compound	symmetry	method	remark	energy relative to the composition-weighted average of BaGaAlS4 and BaGaAlSe4 in their P4/nbm forms [meV/atom]
Ba2Ga2Al2Se7S	Cm, monoclinic	hybrid DFT (HSE06)	doubtful: it includes the strain energy of another functional's geometry	2.273
BaGaAlSeS3	Aem2, orthorhombic	PBEsol+D3	doubtful: it includes the strain energy of another functional's geometry	4.772